Computed values

Calculations on the gas-phase proton-transfer reaction MoCl5 + HCOOH → Mo(HCOO)Cl4 + HCl with PBE0-D3(BJ)//ωB97X-D3(BJ) (ωB97X-V for some structures) (remark: the same calculation in ωB97M-V missed its lab check on transition metals' reaction enthalpies) yield an enthalpy of reaction at 298 K of 0.2 kJ/mol.